DFT results

LuYCo2C2 (lutetium yttrium cobalt carbide) [P-4m2], (001)-oriented surface by r2SCAN → work function Φ 2.63 eV
Ti5Cr2C7 [P-1], (2-11) surface by r2SCAN → work function Φ 4.28 eV